DFT results

WC gives CrMoN2 (P-3m1) (P-3m1 order with 62% unlike pairs) (remark: doubtful: the cells may differ in a second way, such as a distortion that only some of them made, so their differences needn't come from the stated change) a DOS near EF (about ±0.4 eV) of 0.612 states/eV per atom.